DFT-HSE06 predicts that interstitial O atom in the vicinity of the SiO2/Si3N4 interface (z = 0.5 Å into a-SiO2 (z = 0 at interface 2), nearest bonded atoms 2 Si at q = +2 and 2 Si at q = -2) (remark: one site in one model; includes a wider rearrangement of the stack; the defect moves or rebonds away from this site; not converged with the cell's size; this method missed its lab check) has a (+2/+1) charge transition level above the a-Si3N4 VBM of 0.17 eV, a depth of the (+2/+1) defect level below the conduction band edge of amorphous Si3N4 of 4.28 eV, a (+2/+1) charge transition level above the a-SiO2 VBM of 2.50 eV and a depth of the (+2/+1) defect level below the conduction band edge of amorphous SiO2 of 4.97 eV.
DFT-r2SCAN gives interstitial H near the a-Al2O3/a-Si3N4 interface (2.3 Å from interface 2 in a-Si3N4, bonded to 1 N for q = +1 and to 1 Si for q = -1) (remark: one site in one model; the same calculation in HSE06 missed its lab check) a (+1/-1) charge transition level above the a-Si3N4 VBM of 1.74 eV.